Formula  Symmetry  Case  Theory  Remark  Result
rhodium adatom on ruthenium (101̄0)  -  -  DFT-PBEsol  the same calculation in r2SCAN+rVV10 missed its lab check on barriers  activation energy for adatom hopping along the easiest direction 0.487 eV; adatom migration barrier for hopping in the second most favorable direction 1.367 eV
single Mo adatom on Ta(110) with Al in a quarter of its top layer  -  -  r²SCAN+rVV10  not checked against measurements; the added element's arrangement is assumed  activation energy for adatom hopping along the easiest direction 1.288 eV; exchange diffusion barrier with a surface atom 1.576 eV
gas-phase dissociative electron attachment e⁻ + InHMe2 → InMe2 + H⁻  -  -  B2GP-PLYP-D3(BJ)//ωB97X-D3(BJ)  not checked against measurements  thermochemical threshold Eth(0 K) 2.40 eV
gas-phase dissociation ZnCl2(thf) → ZnCl(thf) + Cl  -  thf: tetrahydrofuran  PBE0-D3(BJ)//ωB97X-D3(BJ)  not checked against measurements  bond dissociation energy at 0 K 4.59 eV
aqueous Si(SiH₃)₃–Br + H₃O⁺ acid hydrolysis reaction (Si–Br cleavage, cluster model of Si following a halogen etch)  -  associative pathway, 3 additional explicit waters, etchant concentration 1 mol/L  ωB97M-V/SMD//B3LYP-D4  this method missed its lab check; rough, as its top isn't a saddle; probably too high, as the hydronium must stay beside the bond  ΔG‡ component at 25 °C from the electronic energy in vacuum 170.2 kJ/mol; implicit-solvent correction to the activation free energy at 25 °C -141.3 kJ/mol; ZPE correction to the activation free energy at 25 °C 3.2 kJ/mol; ΔH_therm contribution to ΔG‡(25 °C) -4.1 kJ/mol; -TΔS term in the Gibbs free energy barrier at 25 °C 62.0 kJ/mol
C₂H₄* → CH₂CH* + H* on the Si-terminated CoSi₂(111) surface  -  -  optB88-vdW//rev-vdW-DF2  the same calculation in rev-vdW-DF2 missed its lab check  transition-state energy relative to the adsorbed reactant 0.92 eV; TS energy vs. gas-phase reactant 0.30 eV
Cu(111) with adsorbed CH₃NCH  -  -  RPBE//rev-vdW-DF2  the same calculation in rev-vdW-DF2 missed its lab check  formation energy E_f with respect to gaseous CH₄, NH₃ and H₂ 3.93 eV
gas-phase reaction Y(NiPr2)3 → YH(NiPr2)2 + iPrN=CMe2  -  -  PBE0-D3(BJ)  not checked against measurements; the saddle lies below the separated products  enthalpy of activation at 298 K (one step) 96.5 kJ/mol; ΔS^‡ for one step at 298 K, 1 bar -10 J/(mol K)
amorphous ternary oxide containing indium and zinc in a mole ratio of 5 to 1  -  O atom (bonded to 4 In; 3.29 Å from the defect) at an O vacancy holding one H (charge +1; as H on metal; the missing O was bonded to 1 In and 2 Zn; nearest metals In at 1.8 Å, Zn at 2.1 Å, Zn at 2.7 Å, In at 3.6 Å and In at 3.6 Å)  DFT (r2SCAN)  such values missed their lab check; a learned potential made the glass; the sign means little, as η is near 1  ¹⁷O NMR quadrupolar coupling parameter C_Q -2.16 MHz; EFG asymmetry parameter η 0.97
clean W(110)  -  reaction [C5H7O2]* + HfI4 → I* + [C5H7O2]HfI3* at a full inhibitor layer of acetylacetone (enol) (bound by Hacac → C5H7O2* + ½ H2; 2.7 per nm²), 1.48 nm² supercell, gas pressure 10 Pa  transition-state theory on rev-vdW-DF2//r²SCAN+rVV10  not checked against measurements; the product can fall back, so it assumes a further step that takes 1 s; with estimated vibrations  log10 of the net turnover frequency in s⁻¹ at 150 °C, neglecting competing reactions -15.8; log10 of the net turnover frequency in s⁻¹ at 250 °C, neglecting competing reactions -13.8; log10 of the net turnover frequency in s⁻¹ at 350 °C, neglecting competing reactions -13.7
amorphous Ga2O3  -  O atom (neighbours Ga at 1.82 Å (which has 3 O), Ga at 1.87 Å (5 O), Ga at 1.93 Å (5 O); 6.1 Å from the defect) at an O vacancy holding one H (charge 0; as H on metal; the missing O was bonded to 3 Ga; nearest metals Ga at 1.8 Å, Ga at 1.8 Å, Ga at 1.9 Å, Ga at 3.1 Å and Ga at 3.7 Å)  LAK on r²SCAN geometries  a learned potential made the glass; this form is never the stable one in HSE06  Ns↑ − Ns↓ in the atom's PAW sphere 0.007 electrons; α minus β p-electron population in the atom's PAW sphere 0.055 electrons
Hf₀.₅Zr₀.₅O₂ in the monoclinic P21/c phase with cation-site fractions of 6.25% Gd and 3.12% Ti and a compensating O-site vacancy fraction of 1.56%  -  stress-free, Zr₁₅Hf₁₄Gd₂TiO₆₃ SQS supercell, one configuration  r²SCAN+rVV10  -  mean Bader charge on Gd atoms 2.20 e; mean Bader charge on Hf atoms 2.72 e; mean Bader charge on Zr atoms 2.68 e; mean Bader charge on Ti atoms 2.31 e; mean Bader charge on O atoms -1.35 e
process H₂O + Si(OH)₃(OIn(OH)₂(H₂O)) → Si(OH)₄ + In(OH)₃(H₂O) in the aqueous phase  -  non-ionized species at 1 mol·L⁻¹ in pure water, solvent not modeled explicitly  r²SCAN-D4/SMD//B3LYP-D4  checked against only a few measurements  Gibbs free energy change for the reaction at 25 °C 11.9 kJ/mol
amorphous In-Ga-Zn oxide (In:Ga:Zn = 1:3:2)  -  O atom (bonded to 1 In, 1 Ga and 1 Zn; 3.26 Å from the defect) at interstitial H (charge -1; as H on metal; nearest metals Zn at 1.7 Å, Zn at 2.1 Å, Ga at 2.5 Å, In at 3.2 Å and Zn at 3.4 Å)  LAK on r²SCAN geometries  such values missed their lab check; a learned potential made the glass; usually not the lowest form at this charge  ¹⁷O NMR quadrupolar coupling parameter C_Q 5.28 MHz
wurtzite GaN  P6₃mc, No. 186  pair made of a gallium monovacancy and boron incorporated on the gallium sublattice, M_tot = 3 μ_B at q = 0, M_tot = 2 μ_B at q = -1, metastable state at q = -1  hybrid DFT (HSE06)  the spin is unsure; such values missed their lab check  Franck–Condon shift dFC in charge state 0, from the geometry of charge state -1 0.48 eV; Huang-Rhys parameter for charge state 0, from the relaxed geometry of charge state -1 11; effective phonon energy at charge 0, 0/-1 configuration coordinate 34 meV; Franck–Condon shift dFC in charge state -1, from the geometry of charge state 0 0.49 eV; Huang-Rhys parameter for charge state -1, from the relaxed geometry of charge state 0 11; effective phonon energy at charge -1, 0/-1 configuration coordinate 37 meV
monoclinic (P21/c) HfO2 with Ti on 6.25% of the cation sites  -  clamped to the polar phase's (111) plane at -1% biaxial strain, in its own lowest orientation, one quasi-random Hf30Ti2O64 cell  r²SCAN+rVV10  the monoclinic phase is strongly distorted  ECN(Ti) 5.3; mean bond length of titanium atoms 1.959 Å; ECN(Hf) 6.3; mean bond length of hafnium atoms 2.109 Å; ECN(O) 3.2; mean bond length of oxygen atoms 2.102 Å
interstitial B at the Σ3 (111)[1-10] symmetric tilt grain boundary in fluorite NiSi2  -  solute coverage of one atom per 0.88 nm²  DFT (r2SCAN)  not checked against measurements  ΔW_sep per solute atom (Rice-Wang), solute at the most stable site of either fracture surface, negative for embrittlement 1.21 eV; change in the Griffith work of interfacial separation due to the solute (most stable site on either fracture surface) 0.22 J/m2; E_seg^FS (interstitial in bulk NiSi₂ → lowest-energy site on either fracture surface, negative = bound) -2.28 eV
bare Mo(110)  -  C atom (bonded to H and 2 N) of intact adsorbed 1,2,4-triazole, coverage 0.89 per nm²  RPBE ΔSCF on r²SCAN+rVV10 geometries  not checked against measurements  core-level C 1s binding-energy shift (relative to C bonded to H and 2 N in gaseous triazole, 1.32 and 1.36 Å from its heavy neighbours, after adding the adsorbate-free surface's work function) -1.80 eV
aqueous cleavage of the Si-Si bond of Si(OSiH3)(SiH3)(OH)-SiH3 (a cluster model of silicon with oxygen) by F⁻  -  associative pathway, 3 additional explicit waters, etchant concentration 1 mol/L  ωB97M-V/SMD//B3LYP-D4  this method missed its lab check  ΔG‡ component at 25 °C from the electronic energy in vacuum -80.2 kJ/mol; implicit-solvent correction to the activation free energy at 25 °C 55.0 kJ/mol; ZPE correction to the activation free energy at 25 °C 13.4 kJ/mol; ΔH_therm contribution to ΔG‡(25 °C) -3.9 kJ/mol; -TΔS term in the Gibbs free energy barrier at 25 °C 64.2 kJ/mol
2H-MoSe₂  -  arsenic in an interstitial position  DD-RSH-CAM  a lower state may be missing; may be too deep; a charge may not be stable; this method missed its lab check  charge-state transition level (3+/2+) referenced to the VBM 0.05 eV; charge-state transition level (3+/2+) under the CBM 1.34 eV
insertion reaction PtCl₂(CO)₂ + SiF₂ → Pt(SiClF₂)Cl(CO)₂ in the gas phase  -  -  PW6B95-D3(BJ)//ωB97X-D3(BJ)  the same calculation in ωB97M-V missed its lab check on activation energies; a lower saddle may exist  enthalpy barrier at 298 K with respect to the free reactants on the singlet potential energy surface -12.3 kJ/mol
gas-phase reaction Sc(OEt)3 → Sc(OH)(OEt)2 + C2H4  -  -  PBE0-D3(BJ)  -  imaginary frequency of the transition state (absolute value) 1759 cm-1; C···H separation in the TS structure for the bond undergoing scission 1.522 Å; O···C separation in the TS structure for the bond undergoing scission 1.725 Å; internuclear distance of the partially formed O-H bond in the activated complex 1.163 Å
vacuum-separated Hf₀.₅Zr₀.₅O₂ (111) slab containing 5 cation planes and constructed from the non-centrosymmetric orthorhombic structure (space group Pca2_1)  -  P ∥ c, alternating Hf/Zr planes, 1 NH₃(ads)/45 Å² on each face  r²SCAN+rVV10  not checked against measurements  CN_eff (cation layer 1 from the polarization's positive face) 5.8; CN_eff (cation layer 2 from the polarization's positive face) 6.7; CN_eff (cation layer 3 from the polarization's positive face) 6.6; CN_eff (cation layer 4 from the polarization's positive face) 6.6; CN_eff (cation layer 5 from the polarization's positive face) 6.0
the reactant complex of the gas-phase abstraction Ru(CH2CHCHCH2)(PhEt) + Cl → Ru(cyclo[C(CH2CH2)CHCHCHCHCH])(CH2CHCHCH2) + HCl  -  doublet; PhEt: ethylbenzene  ωB97X-D3(BJ)  -  C–H distance (bond broken in the reaction) 1.10 Å; Mayer bond order for the carbon–hydrogen bond that undergoes cleavage in the reaction 0.97; r(Cl–H) for the bond made in the reaction 3.34 Å; MBO of the Cl–H bond that forms in the reaction 0.00